Calculated properties

formula & method & result \\
\hline
oxygen diffusion along O–Si⁴⁺–O around site 16 in model B of the Si(001)/SiO₂ interface (Si–O–Si bond angles of 143° and 152°) at an applied strain of +2.0% and a net charge of +1 & r2SCAN (VASP, on a learned potential's structure) & formation energy ΔE_f w.r.t. the atom in c-Si and a host carrying the same net charge 4.34 eV; net energy change on hopping 0.165 eV \\
gallium moving along the O-Al-O linkage formed by aluminum substitution for Si⁴⁺ at a rough interface between Si(001) and SiO₂, in a cell of charge -1 (around site 19, Si-O-Si angles of 142° and 132°) & HSE06 (VASP, on a learned potential's structure) & formation energy ΔE_f w.r.t. the atom in c-Si and a host carrying the same net charge 0.182 eV; migration energy barrier 0.385 eV \\
B hopping along Si³⁺-O-C(for Si³⁺) at a Si(110)/SiO2 interface, model E (across 21: Si-O-Si 139°) with charge +1 & r2SCAN (VASP, on a learned potential's structure, mesh: 2) & formation energy ΔE_f w.r.t. the atom in c-Si and a host carrying the same net charge 1.02 eV; net energy change on hopping -2.16 eV \\
Al migration in charge state +1 along the O-Si⁴⁺-O path at the Si(110)/SiO₂ interface under +1.5% strain (model E, around site 25, Si-O-Si angles 157° and 138°) & PET-MAD (a learned potential) & formation energy ΔE_f w.r.t. the atom in c-Si and a host carrying the same net charge 1.97 eV; net energy change on hopping -0.278 eV \\
B migration along the Si⁰-Si³⁺-O path at the Si(110)/SiO₂ interface (model E, entry 2, Si-Si bond length 2.30 Å, Si-O-Si angle 121°) in the +1 charge state & HSE06 (VASP, on a learned potential's structure) & formation energy ΔE_f w.r.t. the atom in c-Si and a host carrying the same net charge 1.34 eV; net energy change on hopping 0.235 eV \\